1. Ba$_2$TiNbO$_6$ (#65), substitutional P impurity at the O site (PO) (next to 2 Ti), 1 of 18 replaced: DFT-PBEsol DOS within ~0.4 eV of E$_F$ 0.178 states/eV per atom
2. Ti$_4$Co$_7$Ge$_6$ (#229), substitutional Au impurity at the Co site (AuCo) (4-fold site), Au doping level: 14.3%: DFT (LDA) DOS within ~0.4 eV of E$_F$ 0.806 states/eV per atom, total spin magnetic moment of the cell 0.008 μB, largest on-site spin moment 0.004 μB
3. V$_3$S$_4$ (trivanadium tetrasulfide) (#176): DFT-PBE DOS within ~0.4 eV of E$_F$ 0.604 states/eV per atom
4. MnNiP (#189): DFT-PBE DOS within ~0.4 eV of E$_F$ 0.648 states/eV per atom, spin polarization around the Fermi energy -45.00 %, largest on-site spin moment 2.311 μB
5. Zr$_2$VC$_3$ (#71): DFT-PBE DOS within ~0.4 eV of E$_F$ 0.354 states/eV per atom
6. Hf$_2$ZrCN (#160): optB88-vdW DOS within ~0.4 eV of E$_F$ 0.527 states/eV per atom
7. Ni$_5$Au$_7$AgIn$_3$ (#38): DFT-PBE DOS within ~0.4 eV of E$_F$ 0.631 states/eV per atom
8. TaNbTiN$_3$ (#143): RPBE DOS within ~0.4 eV of E$_F$ 0.251 states/eV per atom